First-principles data

- amorphous oxide with a metal composition of In:Ga:Zn = 3:1:2, In atom (neighbours O at 2.06, 2.10, 2.11, 2.12 and 2.29 Å; nearest metal Ga at 3.06 Å; 2.41 Å from the defect) at an O vacancy (charge +2; the missing O was bonded to 3 In and 1 Zn; nearest metals In at 2.4 Å, In at 2.5 Å, In at 2.6 Å, Zn at 2.8 Å and In at 3.5 Å): r²SCAN ΔSCF (remark: not checked against measurements; a learned potential made the glass; without the cell's charged background, about 0.2 eV higher per unit of positive charge) core-level In 3d binding-energy shift (relative to its element's mean in the defect-free film) -0.03 eV